DFT results

beta-Si3N4, Sb incorporated on the Si sublattice, defect charge of -1 by DFT-r2SCAN -> 3-atom average of the N net atomic charge (Bader) at 1.8 Å from the defect center -2.09 e, atoms-in-molecules (AIM) charge of one nitrogen atom 2.6 Å from the defect's center -2.21 e, atoms-in-molecules (AIM) charge of one nitrogen atom 2.9 Å from the defect's center -2.30 e, 4-atom average of the Si net atomic charge (Bader) at 2.9 Å from the defect center 3.08 e, 2-atom average of the Si net atomic charge (Bader) at 3.0 Å from the defect center 3.08 e, atoms-in-molecules (AIM) charge of one nitrogen atom 3.6 Å from the defect's center -2.31 e